{"formula": "β-Si3N4", "sg": "P63/m, no. 176", "case": "P atom occupying a Si lattice site, spin magnetic moments of 1 and 0 μB in charge states 0 and -1, respectively, metastable in charge state 0", "xc": "HISS", "remark": "one charge is never the lowest (negative U); it has rearranged away from the named sites; one vibration describes it poorly; such values missed their lab check", "electron–phonon coupling strength (Huang–Rhys factor) in charge state 0, from the geometry of charge state -1": 34, "effective phonon energy ħΩ in charge state 0, along the 0/-1 configuration coordinate [meV]": 69, "electron–phonon coupling strength (Huang–Rhys factor) in charge state -1, from the geometry of charge state 0": 58, "effective phonon energy ħΩ in charge state -1, along the 0/-1 configuration coordinate [meV]": 46, "0 K emission peak width (FWHM) for capture of a VBM hole by the -1 charge state [eV]": 0.55}
{"formula": "low quartz (SiO2)", "case": "P atom occupying a Si lattice site, spin magnetic moments of 1 and 0 μB in charge states 0 and -1, respectively, metastable in charge state 0", "xc": "DFT-r2SCAN", "remark": "one charge is never the lowest (negative U); one vibration describes it poorly; such values missed their lab check", "electron–phonon coupling strength (Huang–Rhys factor) in charge state 0, from the geometry of charge state -1": 67, "effective phonon energy ħΩ in charge state 0, along the 0/-1 configuration coordinate [meV]": 44, "electron–phonon coupling strength (Huang–Rhys factor) in charge state -1, from the geometry of charge state 0": 44, "effective phonon energy ħΩ in charge state -1, along the 0/-1 configuration coordinate [meV]": 48, "0 K emission peak width (FWHM) for capture of a VBM hole by the -1 charge state [eV]": 0.53}
{"formula": "m-HfO2", "case": "N atom occupying an O lattice site, at the O site with 3 Hf neighbors (average distance 2.08 Å), spin moment 0 μB in the +3 charge state and 1 μB in the +2 charge state, with the +2 charge state in a metastable structure", "xc": "HISS", "remark": "one charge is never the lowest (negative U); a lower electronic state was found; one vibration describes it poorly; such values missed their lab check", "electron–phonon coupling strength (Huang–Rhys factor) in charge state +3, from the geometry of charge state +2": 33, "effective phonon energy ħΩ in charge state +3, along the +3/+2 configuration coordinate [meV]": 68, "electron–phonon coupling strength (Huang–Rhys factor) in charge state +2, from the geometry of charge state +3": 130, "effective phonon energy ħΩ in charge state +2, along the +3/+2 configuration coordinate [meV]": 33}
{"formula": "monoclinic InGaZnO4", "sg": "P2/m, no. 10", "case": "Sn atom occupying an In lattice site complexed with the O vacancy, cation-ordered model, In site with 6 nearest-neighbour O averaging 2.19 Å, O site with 1 Ga and 3 In nearest neighbours averaging 2.15 Å, net spin moment 0 μB for charge +3 and 1 μB for charge +2, metastable structure for charge +2", "xc": "DFT-HSE06", "remark": "one charge is never the lowest (negative U); the pair isn't bound at some charges; one vibration describes it poorly; such values missed their lab check", "electron–phonon coupling strength (Huang–Rhys factor) in charge state +3, from the geometry of charge state +2": 46, "effective phonon energy ħΩ in charge state +3, along the +3/+2 configuration coordinate [meV]": 20, "effective phonon energy ħΩ in charge state +2, along the +3/+2 configuration coordinate [meV]": 18, "0 K emission peak width (FWHM) for capture of a VBM hole by the +2 charge state [eV]": 0.38}